Simulation summary

DFT-r2SCAN gives an Ar interstitial in monoclinic hafnium(IV) oxide a net atomic charge of Ar from Bader analysis, defect charge state +2 of -0.04 e, a net atomic charge of Ar from Bader analysis, defect charge state 0 of -0.06 e and a net atomic charge of Ar from Bader analysis, defect charge state -1 of -0.11 e.